* pristine (111) facet of Ni, ordered monolayer of the thiol C6H6S (R-SH → RS* + ½ H2, R = phenyl), molecular coverage 3.21 nm⁻², 1 per periodic cell: rev-vdW-DF2 (remark: not checked against measurements; uncertain by about 0.2 μB; a ring has leant over, and binds through its carbons) change in the ferromagnetic slab's spin moment on coating -1.2 μB per molecule
* bare Co(0001), ordered monolayer of the thiol C6H5F9S (R-SH → RS* + ½ H2, R = 1H,1H,2H,2H-perfluorohexyl), 2.72 molecules per nm², 1 per cell: BEEF-vdW on rev-vdW-DF2 geometries (remark: not checked against measurements; uncertain by about 0.2 μB) change in the ferromagnetic slab's spin moment on coating -0.5 μB per molecule